DFT results

orthorhombic Mg₈AuAl₂ [#71]; r2SCAN+rVV10; calculated E_gap: 0.00 eV
cubic TaNbWRu [#216], (110)-oriented surface, 6.7 Å film; HSE06; calculated E_gap: 0.00 eV